Computed values

YCoIn2 [Pmma] by r2SCAN (remark: the magnetic order is undecided) -> maximum local magnetic moment 1.95 Bohr magnetons, magnetisation μ0M 0.24 T, magnitude of the spin polarization at the Fermi level 5 %, energy change from FM to the most stable non-FM ordering 1 meV per magnetic atom
Li2NiMn2AlO8 [C2/m] by r2SCAN+U (remark: the magnetic order is undecided) -> maximum local magnetic moment 2.65 Bohr magnetons, magnetisation μ0M 0.62 T, energy change from FM to the most stable non-FM ordering 1 meV per magnetic atom
black dioptase (copper(II) metasilicate) by r2SCAN+U -> maximum local magnetic moment 0.71 Bohr magnetons, magnetisation μ0M 0.00 T, energy change from FM to the most stable non-FM ordering -14 meV per magnetic atom
BaCoGaN2 [P21/c] by r2SCAN -> maximum local magnetic moment 1.73 Bohr magnetons, magnetisation μ0M 0.30 T, energy change from FM to the most stable non-FM ordering 3 meV per magnetic atom
Mn6Fe17O32 [C2/m] by r2SCAN+U -> maximum local magnetic moment 4.11 Bohr magnetons, magnetisation μ0M 1.03 T, energy change from FM to the most stable non-FM ordering -199.5 meV per magnetic atom
MgCoTe3 [P21] by r2SCAN+rVV10 (remark: the magnetic order is undecided) -> maximum local magnetic moment 1.28 Bohr magnetons, magnetisation μ0M 0.09 T, magnitude of the spin polarization at the Fermi level 100 %, energy change from FM to the most stable non-FM ordering 0.0 meV per magnetic atom
Mg7Mn5V4O16 [P-4m2] by r2SCAN+U -> maximum local magnetic moment 4.20 Bohr magnetons, magnetisation μ0M 0.47 T, energy change from FM to the most stable non-FM ordering -125 meV per magnetic atom
CrAl [Pm-3m] by r2SCAN -> maximum local magnetic moment 3.30 Bohr magnetons, magnetisation μ0M 0.00 T, magnitude of the spin polarization at the Fermi level 0.00 %, energy change from FM to the most stable non-FM ordering -176.8 meV per magnetic atom
Cr2VO6 [P42/mnm] by r2SCAN+U -> maximum local magnetic moment 2.09 Bohr magnetons, magnetisation μ0M 0.67 T, magnitude of the spin polarization at the Fermi level 100 %, energy change from FM to the most stable non-FM ordering 27.9 meV per magnetic atom
AuVCl6 [P-1] by r2SCAN+U+rVV10 (remark: the magnetic order is undecided) -> maximum local magnetic moment 0.90 Bohr magnetons, magnetisation μ0M 0.05 T, energy change from FM to the most stable non-FM ordering 0.0 meV per magnetic atom
Cr2Nb3N6 [P63/mcm] by r2SCAN -> maximum local magnetic moment 2.21 Bohr magnetons, magnetisation μ0M 0.36 T, magnitude of the spin polarization at the Fermi level 53 %, energy change from FM to the most stable non-FM ordering 73 meV per magnetic atom
Mn2VTe5 [P-1] by r2SCAN+rVV10 -> maximum local magnetic moment 4.05 Bohr magnetons, magnetisation μ0M 0.51 T, magnitude of the spin polarization at the Fermi level 81 %, energy change from FM to the most stable non-FM ordering 35 meV per magnetic atom
In2GeO2 [Immm] by r2SCAN -> maximum local magnetic moment 0.19 Bohr magnetons, magnetisation μ0M 0.00 T, magnitude of the spin polarization at the Fermi level 0.00 %, energy change from FM to the most stable non-FM ordering -10 meV per magnetic atom
NbV2O6 [Pca21] by r2SCAN+U (remark: the magnetic order is undecided) -> maximum local magnetic moment 1.48 Bohr magnetons, magnetisation μ0M 0.00 T, energy change from FM to the most stable non-FM ordering -1 meV per magnetic atom
AuCr2SbO4 [P3] by r2SCAN+U+rVV10 -> maximum local magnetic moment 2.40 Bohr magnetons, magnitude of the spin polarization at the Fermi level 0.00 %, energy change from FM to the most stable non-FM ordering -56 meV per magnetic atom
BaSrTiF6 [P4/nmm] by r2SCAN+U -> maximum local magnetic moment 1.38 Bohr magnetons, magnetisation μ0M 0.00 T, energy change from FM to the most stable non-FM ordering -58 meV per magnetic atom
Cr5B4 [P4/m] by r2SCAN -> maximum local magnetic moment 1.21 Bohr magnetons, magnetisation μ0M 0.34 T, magnitude of the spin polarization at the Fermi level 64 %
TiCoPd2 [P4/mmm] by PBEsol -> maximum local magnetic moment 0.99 Bohr magnetons, magnetisation μ0M 0.17 T, magnitude of the spin polarization at the Fermi level 86 %, energy change from FM to the most stable non-FM ordering 29 meV per magnetic atom
Mn2Fe2GaGe [P3m1] by r2SCAN (remark: the magnetic order is undecided) -> maximum local magnetic moment 3.76 Bohr magnetons, magnetisation μ0M 0.42 T, magnitude of the spin polarization at the Fermi level 0.00 %, energy change from FM to the most stable non-FM ordering -29 meV per magnetic atom
Ti3MoMn6Al2 [P3m1] by r2SCAN (remark: the magnetic order is undecided) -> maximum local magnetic moment 2.76 Bohr magnetons, magnetisation μ0M 0.03 T, magnitude of the spin polarization at the Fermi level 3 %
NiVO(AsO4) [C2/c] by r2SCAN+U (remark: the magnetic order is undecided) -> maximum local magnetic moment 1.71 Bohr magnetons, magnetisation μ0M 0.50 T, energy change from FM to the most stable non-FM ordering 0.0 meV per magnetic atom
Ba3FeWN5 [P-1] by r2SCAN -> maximum local magnetic moment 3.07 Bohr magnetons, magnetisation μ0M 0.00 T, energy change from FM to the most stable non-FM ordering -402 meV per magnetic atom
HgCoS2 [R3m] by r2SCAN -> maximum local magnetic moment 2.31 Bohr magnetons, magnetisation μ0M 0.00 T, energy change from FM to the most stable non-FM ordering -94 meV per magnetic atom
BaCuO2 [P6/mmm] by r2SCAN+U -> maximum local magnetic moment 0.54 Bohr magnetons, magnetisation μ0M 0.05 T, energy change from FM to the most stable non-FM ordering -97 meV per magnetic atom
FeScTaO5 [P21/c] by r2SCAN+U -> maximum local magnetic moment 3.37 Bohr magnetons, magnetisation μ0M 0.00 T, energy change from FM to the most stable non-FM ordering -26 meV per magnetic atom
NbFe2C2 [P-1] by r2SCAN+rVV10 -> maximum local magnetic moment 1.91 Bohr magnetons, magnetisation μ0M 0.00 T, magnitude of the spin polarization at the Fermi level 0.00 %
Mn3CuPo4 [Pccm] by r2SCAN (remark: the magnetic order is undecided) -> maximum local magnetic moment 4.29 Bohr magnetons, magnetisation μ0M 0.04 T, magnitude of the spin polarization at the Fermi level 27 %, energy change from FM to the most stable non-FM ordering -157 meV per magnetic atom
GeIr2O7 [P21/c] by r2SCAN+rVV10 -> maximum local magnetic moment 0.71 Bohr magnetons, magnetisation μ0M 0.00 T, magnitude of the spin polarization at the Fermi level 0.00 %, energy change from FM to the most stable non-FM ordering -111 meV per magnetic atom
Fe7Al8 [P4/mmm] by PBEsol -> maximum local magnetic moment 1.11 Bohr magnetons, magnetisation μ0M 0.32 T, magnitude of the spin polarization at the Fermi level 77 %, energy change from FM to the most stable non-FM ordering 4 meV per magnetic atom
Hf4FeC3P2 [P21/m] by r2SCAN -> maximum local magnetic moment 1.84 Bohr magnetons, magnetisation μ0M 0.00 T, magnitude of the spin polarization at the Fermi level 0.00 %, energy change from FM to the most stable non-FM ordering -8 meV per magnetic atom
FePdAu2 [P4/mmm] by r2SCAN -> maximum local magnetic moment 3.40 Bohr magnetons, magnetisation μ0M 0.00 T, magnitude of the spin polarization at the Fermi level 0.00 %, energy change from FM to the most stable non-FM ordering -43 meV per magnetic atom
MnFe6In4SnO18 [P312] by r2SCAN+U -> maximum local magnetic moment 4.30 Bohr magnetons, magnetisation μ0M 0.17 T, energy change from FM to the most stable non-FM ordering -180 meV per magnetic atom